First-principles data

B6 Lu1 Ta2 (R3̄m, #166) by DFT (r2SCAN) => shear modulus of elasticity 233 GPa, Young's modulus of elasticity 543 GPa
Al3 Cd1 Sb3 Se1 (R3m, #160) by DD-r2SCANH with spin-orbit coupling => calculated energy gap 0.72 eV
Ru2 Si1(303̄2) surface (P6̄2m, #189) by DFT (r2SCAN) => surface energy γ 2.28 J m-2
YTi2O5F (Pnma) by hybrid DFT (HSE06) => V/N 11.3 Å³/atom
Ba3 S6 Ta2(0 0 1) surface (Pm, #6) by r2SCAN+rVV10 => surface energy γ 0.40 J m-2
HfPo2 (P-3m1) by r2SCAN+rVV10 => density 9.97 g/cm³, E_compound − E_competing phases -126 meV/atom, cohesive energy per atom 4.50 eV atom⁻¹, DOS(E_F) 0.27 per eV per atom
Cs1 F8 Ga4 H3 O4 (Pm, #6) by DFT (r2SCAN) => magnetic moment 0.00 μ_B/atom
Li3B2N2 (Immm) by RPA on RPBE's orbitals, for r2SCAN+rVV10's lowest face => surface formation energy calculated within the random-phase approximation (RPA) 0.49 J m-2
Sc15Hf7Al13C28 (R3) by DFT (r2SCAN) => magnetic moment 0.00 μ_B/atom
Ba1 H1 Lu1 O2 (P3₁, #144) by DFT (r2SCAN) => formation energy from the elements -2.67 eV atom⁻¹
O6 Si2 Ti1 (I4̄2d, #122) by hybrid DFT (HSE06) => calculated energy gap 6.21 eV
Zr2AlN (P63/mmc), neutral N vacancy by DFT (r2SCAN) => change in total supercell magnetisation on introducing a vacancy 0.00 μB